Computed values

When a near-interface oxygen vacancy in the HfO₂/Ga-terminated GaAs(001) stack (2.3 Å into the amorphous HfO2 from interface 2, the lower cation-terminated (001) face of GaAs against HfO2, at a site bonded to 3 Hf) is calculated with HSE06 (remark: one site in one model; one charge is only metastable; the defect moves or rebonds away from this site; not converged with the cell's size; a lower structure may be missing; this method missed its lab check; includes rebonding), the mass-weighted displacement ΔQ between charge states +2 and 0 is 21.7 amu^½ Å. When Coᵢ in Si₂CN₄ (Aea2) is calculated with DD-RSH-CAM (remark: a lower state may be missing; this method missed its lab check on levels), the zero-phonon line for electron capture in charge state +2 is 3.79 eV, the d_FC (electron capture, initial charge state +2) is 0.75 eV, the mean phonon energy E_ph for capture of an electron by the +2 charge state is 119 meV, the lower-bound Huang-Rhys factor for capture of an electron by the defect with charge +2 is 6.3, the classical barrier height E_b for radiationless electron capture at defect charge +2 is 3.09 eV and the PL peak position for radiative electron capture by the +2 charge state is 3.04 eV.